Computed values

According to GGA-PBEsol, the band of the Si-Ge stretch of GeH2 bonded to C and Si (mixed with the motion of the slab's own bonds; rock of GeH2 bonded to C and Si; one mode per cell) at the reacting site after the step GeH3CH3(g) → GeH2CH3* + H* (at the two atoms of one dimer (bare Si and bare Si)) on clean Si(001)-2×1 (2.4 nm² cell) (remark: the product may have lower forms) has a ⟨d⟩ of the stretching bonds of 2.385 Å.

According to r2SCAN+rVV10, the band of the symmetric Si-O stretch of O bonded to Mo and Si (mixed with the Si-O stretch of O bonded to Mo and Si; Mo-O stretch of O bonded to Mo and Si; one mode per cell) at the reacting site after the step O-H* + (O)2MoCl3* → (O)3MoCl2* + HCl (earlier: MoCl5 binds at O-H and loses Cl as HCl, then the grafted group loses Cl as HCl to another O-H) on OH-terminated amorphous SiO₂ (4.1 OH nm⁻²) (simulation cell of 1.5 nm²) (remark: one small patch, and a learned potential made the glass; the product may have lower forms) has a ⟨d⟩ of the stretching bonds of 1.635 Å, a Cartesian interatomic force constant along the bond of 23.7 eV/Å² and a contrib. of named motion to band of 33 %.

At the GGA-PBEsol level, the band of the symmetric N-C stretch of CH3 bonded to N (one mode per cell) at the reacting site after the step O-H* + SiMe2(NMe2)2 → O-SiMe2(NMe2)* + HNMe2 on HfO₂(1̄11) (monoclinic, hydroxylated, terminal OH 2.3/nm², bridging OH 2.3/nm²) (simulation cell of 1.3 nm²) (remark: the product may have lower forms) shows a ⟨d⟩ of the stretching bonds of 1.480 Å.

According to GGA-PBEsol, the band of the C-C stretch of CH3 bonded to C (mixed with the N-C stretch of CH3 bonded to N; the 2nd highest in wavenumber of 3 such; 2 modes per cell) at the reacting site after the step Hf(NEtMe)4 → Hf(NEtMe)3* + NEtMe* on bare β-Si3N4(0001) (1.5 nm² cell) (remark: the product may have lower forms) has a ⟨d⟩ of the stretching bonds of 1.518 Å.

At the rev-vdW-DF2 level, the band of the antisymmetric N-H stretch of weakly hydrogen-bonded NH2 bonded to two Mo (one mode per cell) at the reacting site after the step NH3 → NH2* + H* (NH3 dissociates at a bond to H) on half a monolayer of O in threefold-hollow sites on Mo(110), 2×1 (simulation cell of 1.1 nm²) (remark: the product may have lower forms) shows a ⟨d⟩ of the stretching bonds of 1.029 Å.

According to r2SCAN+rVV10, the band of the antisymmetric Si-C stretch of CH3 bonded to Si (mixed with the Al-O stretch of OH bonded to two Al; rock of CH3 bonded to Si; 2 modes per cell) at the reacting site before the step O-SiMe3* + AlMe3 → O-AlMe2* + SiMe4 (earlier: SiMe3(NMe2) binds at O-H and loses NMe2 as HNMe2) on (0001)-oriented α-Al₂O₃ with a hydroxylated surface (15.3 bridging OH sites/nm²) (simulation cell of 1.4 nm²) has a ⟨d⟩ of the stretching bonds of 1.881 Å, a Cartesian interatomic force constant along the bond of 13.8 eV/Å² and a contrib. of named motion to band of 45 %.

According to r2SCAN+rVV10, the band of the symmetric Mo-N stretch of N bonded to three Ga and Mo (mixed with the Ga-N stretch of N bonded to three Ga and Mo; one mode per cell) at the reacting site after the step MoO2Cl2 → MoO2Cl* + Cl* on GaN(101̄0), clean surface (simulation cell of 1.0 nm²) (remark: the product may have lower forms) has a ⟨d⟩ of the stretching bonds of 2.009 Å, a Cartesian interatomic force constant along the bond of 9.7 eV/Å² and a contrib. of named motion to band of 45 %.

At the r2SCAN+rVV10 level, the band of the C-H stretch of CH3 bonded to N (the lower in wavenumber of 2 such; 2 modes per cell) at the reacting site before the step SiMe3* → SiMe2* + Me* (earlier: SiMe3(NMe2) dissociates at its bond to NMe2) on bare (0001)-oriented Ru (simulation cell of 1.0 nm²) shows a ⟨d⟩ of the stretching bonds of 1.109 Å and a Cartesian interatomic force constant along the bond of 25.0 eV/Å².

At the r2SCAN+rVV10 level, the band of the C-H stretch of CH3 bonded to N (the 4th highest in wavenumber of 6 such; 2 modes per cell) at the reacting site after the step Hf(NMe2)4 → Hf(NMe2)3* + NMe2* on AlN(101̄0), clean surface (simulation cell of 0.9 nm²) (remark: the product may have lower forms) shows a ⟨d⟩ of the stretching bonds of 1.097 Å and a Cartesian interatomic force constant along the bond of 28.6 eV/Å².

At the GGA-PBEsol level, the band of the antisymmetric Pt-C stretch of CH3 bonded to Pt (one mode per cell) at the reacting site after the step Pt(MeCp)Me3 → C9H15Pt* + H* (Pt(MeCp)Me3 dissociates at a C-H bond of the ring's methyl) on Ir(111) surface with a (2×2) overlayer of O in fcc hollows at 0.25 ML coverage (simulation cell of 1.0 nm²) (remark: the product may have lower forms) shows a ⟨d⟩ of the stretching bonds of 2.048 Å.

According to GGA-PBEsol, the band of the antisymmetric C-H stretch of CH3 bonded to O (2 modes per cell) at the reacting site before the step OMe* → O* + CH3* (earlier: OMe is adsorbed alone) on bare (111)-oriented Rh (simulation cell of 1.0 nm²) has a ⟨d⟩ of the stretching bonds of 1.103 Å.

At the GGA-PBEsol level, the band of the O-H stretch of OH bonded to two Zr (4 modes per cell) on hydroxylated (001)-oriented monoclinic ZrO₂ surface with 7.5 × 10¹⁴ bridging OH/cm² (simulation cell of 1.1 nm²) shows a ⟨d⟩ of the stretching bonds of 0.972 Å.

According to rev-vdW-DF2, the band of the Ga-O stretch of OH bonded to Ga (one mode per cell) at the reacting site after the step O-SiH2(NEt2)* + H2O → O-SiH2(OH)* + HNEt2 (earlier: SiH2(NEt2)2 binds at O-H and loses NEt2 as HNEt2) on amorphous InGaZnO4 with 6.9 OH per nm² (1.2 nm² cell) (remark: one small patch, and a learned potential made the glass; the product may have lower forms) has a ⟨d⟩ of the stretching bonds of 1.845 Å.

According to GGA-PBEsol, the band of the antisymmetric Cu-N stretch of N bonded to two C and two Cu (mixed with the skeletal bend at N bonded to two C and two Cu; one mode per cell) at the reacting site after the step SiMe3(NMe2) → SiMe3* + NMe2* on bare Cu(100) (1.0 nm² cell) (remark: the product may have lower forms) has a ⟨d⟩ of the stretching bonds of 1.983 Å.

According to GGA-PBEsol, the band of the antisymmetric Zn-O stretch of O bonded to Mo and three Zn (mixed with the antisymmetric Mo-O stretch of O bonded to Mo and three Zn; the higher in wavenumber of 2 such; one mode per cell) at the reacting site after the step MoO2Cl2 → MoO2Cl* + Cl* on wurtzite-phase ZnO(101̄0), clean (simulation cell of 1.3 nm²) (remark: the product may have lower forms) has a ⟨d⟩ of the stretching bonds of 2.035 Å.